First-principles data

| formula | space group | theory | result |
|---|---|---|---|
| Sc5HfRu6 | Immm, no. 71 | DFT (r2SCAN) | single-crystal elastic constant C44 50.2 GPa; single-crystal elastic constant C55 96.9 GPa; single-crystal elastic constant C66 50.2 GPa |
| YPdAuSi2 | I-4m2, no. 119 | DFT (r2SCAN) | single-crystal elastic constant C11 206 GPa; single-crystal elastic constant C12 79.4 GPa; single-crystal elastic constant C13 111 GPa; single-crystal elastic constant C33 228 GPa; single-crystal elastic constant C44 68.4 GPa; single-crystal elastic constant C66 44.6 GPa |